Simulation summary

At the PBEsol+D3(BJ) level, the point defect N_O (next to 3 In and 1 Zn) in CdZnIn4O8 [I-4m2] (1 out of 16) shows a net spin moment of the cell of 1 μB and a largest spin moment on one atom of 0.413 μB. According to PBE+D3(BJ), the point defect V_In (q = 0) (next to 1 In and 3 S) in InGaSSe [P3m1] (periodic cell with 48 atoms) (remark: doubtful) has a net spin moment of the cell of 0.112 μB and a largest spin moment on one atom of 0.006 μB. At the GGA-PBEsol level, the point defect V_Cr (q = 0) in MnCr2O4 [F-43m] (periodic cell with 28 atoms) shows a net spin moment of the cell of 18 μB and a largest spin moment on one atom of 3.623 μB. At the GGA-PBE level, the point defect O_F in PbF2 [Immm] (12.5% O doping, +1.6% biaxial strain in the (110) plane) shows a net spin moment of the cell of 1 μB and a largest spin moment on one atom of 0.407 μB. According to GGA-PBEsol, Ti substituting for In (site 4 of 4) in In2AlSb3 [Cm] (12.5% Ti) has a net spin moment of the cell of 0.999 μB and a largest spin moment on one atom of 0.807 μB. According to r2SCAN meta-GGA, the point defect Al_Ge in MgAgAs-type TiPtGe (1 out of 8) (remark: doubtful: the moment doesn't fit the electron count, so bands are partly filled on this k-mesh) has a net spin moment of the cell of 0.815 μB and a largest spin moment on one atom of 0.236 μB. According to GGA-PBEsol, the point defect Sr_K in KO3Cl phase II (1 out of 7) (remark: doubtful) has a net spin moment of the cell of 0.998 μB. At the r2SCAN meta-GGA level, the point defect F_O in β-cristobalite SiO2 [I-42d] (1 out of 16) shows a net spin moment of the cell of 1 μB and a largest spin moment on one atom of 0.160 μB. According to GGA-PBEsol, the point defect V_Cl (q = 0) in Rb2ZnNiCl6 [P-3] (periodic cell with 30 atoms) has a net spin moment of the cell of 5 μB and a largest spin moment on one atom of 1.358 μB. At the rev-vdW-DF2 level, the point defect H_i (q = 0) in HfZrGeSnO8 [I-4] (periodic cell with 24 atoms) shows a net spin moment of the cell of 1 μB and a largest spin moment on one atom of 0.291 μB. At the GGA-PBEsol level, Ge substituting for Ga in Ga4AsN3 [P-43m] (1 in 16) (remark: doubtful) shows a net spin moment of the cell of 0.224 μB and a largest spin moment on one atom of 0.006 μB. At the SCAN level, Bi substituting for Cd (site 2 of 2) in MgCd2ZnSe4 [P1] (1 in 8) (remark: doubtful) shows a net spin moment of the cell of 0.948 μB. At the DFT-LDA level, a neutral In vacancy in InGa3N4 [P3m1] (32-atom cell) (remark: doubtful: the moment doesn't fit the electron count, so bands are partly filled on this k-mesh) shows a net spin moment of the cell of 1.453 μB and a largest spin moment on one atom of 0.507 μB. According to RPBE, Sb substituting for Se (site 3 of 5) in CdZn4Se5 [R3m] (20% Sb) (remark: doubtful) has a net spin moment of the cell of 0.184 μB and a largest spin moment on one atom of 0.135 μB. At the r2SCAN meta-GGA level, a neutral Na vacancy in NaAlI4 [Pnma] (24-atom cell) shows a net spin moment of the cell of 0.939 μB and a largest spin moment on one atom of 0.115 μB. According to DFT-LDA, the point defect Al_i (q = 0) in ZnAl6SiN8 [Pm] (periodic cell with 32 atoms) (remark: doubtful) has a net spin moment of the cell of 0.000 μB and a largest spin moment on one atom of 0.000 μB.